## La₂Co₂Al in C2/c, no. 15
r2SCAN results
second-order elastic constant C44: 20.6 GPa
second-order elastic constant C55: 14.4 GPa
second-order elastic constant C66: 25.4 GPa
second-order elastic constant C15: -3.5 GPa
second-order elastic constant C25: -4.7 GPa
second-order elastic constant C35: -12.9 GPa

## Rh₅PdZn₆ in Cmmm, no. 65
r2SCAN results
Rh–Zn nearest-neighbor distance: 2.57 Å
Pd–Zn nearest-neighbor distance: 2.60 Å

## Y₅Zn₂In in I4/mcm, no. 140
r2SCAN results
4d orbital population per Y atom (occupied states): 2.1
yttrium 4d band centre (filled states only, Fermi level at zero): -1.24 eV
3d orbital population per Zn atom (occupied states): 9.9
zinc 3d band centre (filled states only, Fermi level at zero): -7.04 eV
5s orbital population per In atom (occupied states): 1.2
indium 5s band centre (filled states only, Fermi level at zero): -5.54 eV

## Ca2NiIn3 in Pmm2
r2SCAN results
bare intraband plasma frequency ħω_p: 4.79 eV
lowest principal unscreened plasma frequency: 3.88 eV
energy of the lowest-lying plasmon: 3.08 eV
transparency bandwidth above the plasmon resonance: 0.00 eV
−Re(ε)/Im(ε) at a wavelength of 633 nm: 0.36
absorptance averaged over the solar spectrum in the opaque limit: 38 %

## BaCu₈Mg₂V₆O₂₆ in Pm, no. 6
r2SCAN+U results
5p orbital population per Ba atom (occupied states): 5.9
centre of gravity of the occupied Ba 5p states with respect to the top of the valence band: -10.72 eV
3d orbital population per Cu atom (occupied states): 9.2
centre of gravity of the occupied Cu 3d states with respect to the top of the valence band: -3.53 eV
3d orbital population per V atom (occupied states): 2.9
centre of gravity of the occupied V 3d states with respect to the top of the valence band: -3.69 eV

## Na₂ZnCoF₆ in P2₁/c, no. 14
r2SCAN+U results
second-order elastic constant C11: 112 GPa
second-order elastic constant C12: 63.6 GPa
second-order elastic constant C13: 46.4 GPa
second-order elastic constant C22: 143 GPa
second-order elastic constant C23: 51.7 GPa
second-order elastic constant C33: 130 GPa

## SrB₂S₄ in Cccm, no. 66
r2SCAN results
Bader volume averaged over Sr sites: 19.3 Å^3
Bader volume averaged over B sites: 3.8 Å^3
Bader volume averaged over S sites: 27.4 Å^3

## HfV₂Pd₉ in P4/mmm, no. 123
r2SCAN results
density of states at the Fermi level with spin-orbit coupling: 0.46 per eV per atom

## AgHg₂BSe₄ in I4̄, no. 82
r2SCAN+rVV10 results
Bader volume averaged over Ag sites: 22.5 Å^3
Bader volume averaged over Hg sites: 26.2 Å^3
Bader volume averaged over B sites: 6.9 Å^3
Bader volume averaged over Se sites: 27.0 Å^3

## Sr2BiFeO6 in P21/c
r2SCAN+U results
me*: 0.65 m_e

## Ta₅Nb₅Ir₂ in C2/m, no. 12
r2SCAN results
L*: 82
CIE 1976 a* coordinate: 1
b*: 3
C*ab: 4

## AlMoF₆ in Fm3̄m, no. 225
HSE06 results
theoretical minimum vertical gap between the valence and conduction bands: 4.60 eV

## LaGa6 in P4/nbm
r2SCAN results
density of states at the Fermi level: 0.17 per eV per atom

## TaRuPt2 in P4/mmm
r2SCAN results
second-order elastic constant C11: 448 GPa
second-order elastic constant C12: 226 GPa
second-order elastic constant C13: 220 GPa
second-order elastic constant C33: 457 GPa
second-order elastic constant C44: 189 GPa
second-order elastic constant C66: 192 GPa

## LaY₂As₃ in Immm, no. 71
r2SCAN+rVV10 results
La 5d partial density of states at the Fermi level per eV per La atom: 0.070
La 4f partial density of states at the Fermi level per eV per La atom: 0.019
Y 4d partial density of states at the Fermi level per eV per Y atom: 0.059
As 4s partial density of states at the Fermi level per eV per As atom: 0.00
As 4p partial density of states at the Fermi level per eV per As atom: 0.064

## AuAlSe₂ in C2, no. 5
r2SCAN+rVV10 shifted to the HSE06 gap results
theoretical onset–gap separation (E_onset − E_gap): 0.34 eV
direct absorption edge (α = 10 μm⁻¹): 3.44 eV
direct absorption coefficient at 589 nm: 0.00 per μm
ideal solar cell efficiency η (thickness L = 0.5 μm, direct absorption): 6.6 %